| Compound | Symmetry | Functional | Result |
|---|---|---|---|
| Sr2SnSbP | P21/m | r2SCAN+rVV10 | distance between the nearest tin and phosphorus atoms 2.60 angstrom; distance between the nearest tin and antimony atoms 2.88 angstrom; distance between the nearest strontium and phosphorus atoms 2.94 angstrom |
| MgMnGaO4 | P4122 | r2SCAN+U | distance between the nearest gallium and oxygen atoms 1.86 angstrom; distance between the nearest manganese and oxygen atoms 1.95 angstrom; distance between the nearest magnesium and oxygen atoms 2.02 angstrom |
| Ag3Zn2Ga6 | R-3m | r2SCAN | distance between the nearest zinc and gallium atoms 2.66 angstrom; distance between the nearest silver and gallium atoms 2.78 angstrom |
| Sr3Ag4Si2 | C2/m | r2SCAN | distance between the nearest silver and silicon atoms 2.50 angstrom; distance between the nearest strontium and silver atoms 3.28 angstrom |
| NbRhZn2 | Pmmn | r2SCAN | Zn–Zn nearest-neighbor distance 2.55 angstrom; distance between the nearest niobium and rhodium atoms 2.57 angstrom |
| La2Au7Zn12 | P-3 | r2SCAN | distance between the nearest gold and zinc atoms 2.59 angstrom; distance between the nearest lanthanum and gold atoms 3.27 angstrom |
| Ni2CuAuN | P4/mmm | r2SCAN | distance between the nearest nickel and nitrogen atoms 1.89 angstrom; distance between the nearest copper and nitrogen atoms 1.97 angstrom; distance between the nearest copper and gold atoms 2.67 angstrom |
| Rh4SnGe3 | Pm | r2SCAN | distance between the nearest rhodium and germanium atoms 2.46 angstrom; distance between the nearest rhodium and tin atoms 2.61 angstrom |
| Y3Cu2Ga4 | C2/m | r2SCAN | distance between the nearest copper and gallium atoms 2.46 angstrom; distance between the nearest yttrium and gallium atoms 2.95 angstrom; distance between the nearest yttrium and copper atoms 3.01 angstrom |
| Cu5Ag3 | P4/mmm | r2SCAN | Cu–Cu nearest-neighbor distance 2.46 angstrom; distance between the nearest copper and silver atoms 2.70 angstrom; Ag–Ag nearest-neighbor distance 2.81 angstrom |
| Ti3Co2Zn | P4/mmm | r2SCAN | distance between the nearest titanium and cobalt atoms 2.58 angstrom; distance between the nearest titanium and zinc atoms 2.71 angstrom |
| BaYAuTe3 | C2/m | r2SCAN+rVV10 | distance between the nearest gold and tellurium atoms 2.72 angstrom; distance between the nearest yttrium and tellurium atoms 3.05 angstrom; distance between the nearest barium and tellurium atoms 3.35 angstrom |